Simulation summary

With mTASK, we obtain for the (11-20) surface of RuTlTeO6 (P312) (7.9 Å film) a density of states within about 0.2 eV of the Fermi energy of 0.248 states/eV per atom, a DOS spin polarization near E_F of 10.34 % and a maximum local spin moment of 1.883 μ_B. With HSE06, we obtain for the (100) orthorhombic Ag1 In1 Sr1 Zn2 surface (Imm2) (8.7 Å slab) a density of states within about 0.2 eV of the Fermi energy of 0.427 states/eV per atom. Calculations on the (010) surface of Zr2CoGe2 (C2/m) (7.9 Å film) with HSE06 yield a density of states within about 0.2 eV of the Fermi energy of 0.520 states/eV per atom. Calculations on the (001) surface of NbVSi (Pnma) (11.8 Å film) with HSE06 yield a density of states within about 0.2 eV of the Fermi energy of 0.408 states/eV per atom.